First-principles data

| Compound | Space group | Case | Method | Remark | Result |
|---|---|---|---|---|---|
| Sr2RuO2S2 | #44 | - | PBEsol | - | average DOS within approximately ±0.2 eV of the Fermi level 0.434 states/eV per atom |
| Ni3S2 | R32 | +3.6% biaxial strain in the (11-20) plane | PBEsol | - | average DOS within approximately ±0.2 eV of the Fermi level 0.468 states/eV per atom |
| Mn3Co3Pt2 | #115 | - | PBE | - | average DOS within approximately ±0.2 eV of the Fermi level 1.473 states/eV per atom; spin polarisation in the vicinity of the Fermi level -7.38 %; max. atomic spin moment ms 3.253 Bohr magnetons |
| CaHfAu2Sn4 | #123 | - | rSCAN | - | average DOS within approximately ±0.2 eV of the Fermi level 0.459 states/eV per atom |
| CaPdCdGa2 | P4/nmm | - | PBEsol | doubtful | average DOS within approximately ±0.2 eV of the Fermi level 0.427 states/eV per atom |
| YHfFe4 | #216 | - | r2SCAN | - | average DOS within approximately ±0.2 eV of the Fermi level 0.342 states/eV per atom; spin polarisation in the vicinity of the Fermi level -24.40 %; max. atomic spin moment ms 2.305 Bohr magnetons |
| HfMoSi2C4 | #156 | biaxially strained by -3% in the (0001) plane | r2SCAN | doubtful | average DOS within approximately ±0.2 eV of the Fermi level 0.246 states/eV per atom |
| Ba2RuSnO6 | #123 | under uniaxial strain of +2% in the [100] direction | revTPSS | - | average DOS within approximately ±0.2 eV of the Fermi level 0.270 states/eV per atom; spin polarisation in the vicinity of the Fermi level -72.71 %; max. atomic spin moment ms 1.484 Bohr magnetons |
| Zn3AsSb | #221 | - | PBE | doubtful | average DOS within approximately ±0.2 eV of the Fermi level 0.906 states/eV per atom |
| TiCo2Ni | #123 | (100) biaxial strain, ε∥ = +1.6%, ε⊥ = 0 | r2SCAN | doubtful | average DOS within approximately ±0.2 eV of the Fermi level 0.575 states/eV per atom; ⟨vF⟩ 2.968 10⁵ m/s; spin polarisation in the vicinity of the Fermi level -86.54 %; max. atomic spin moment ms 1.306 Bohr magnetons |
| MnFeP2O6 | - | sheet | PBEsol | - | average DOS within approximately ±0.2 eV of the Fermi level 0.458 states/eV per atom; spin polarisation in the vicinity of the Fermi level -99.92 % |
| WGeSi | I4mm | -3.6% uniaxial strain along [110], other dimensions held | PBE | - | average DOS within approximately ±0.2 eV of the Fermi level 0.186 states/eV per atom; ⟨vF⟩ 4.845 10⁵ m/s; strain energy 27.73 meV atom⁻¹; stress along the uniaxial loading direction (positive for tension) -17.62 GPa |